formula  case  theory  remark  bond length F-W [Å]  hydrogen-bond length from H to its acceptor (accepted from O) [Å]  height above the adsorbate-free surface's top heavy atom [Å]
α-quartz SiO2(10-10) with 7.6 vicinal silanols per nm²  F atom (in F5W; bonded to W; accepting an H bond from O; one of 5 alike) of the adsorbed product of the step O-H* + WF6 → O-WF5* + HF, coverage 0.76 per nm²  r2SCAN+rVV10  the product may have lower forms  1.88  1.92  1.5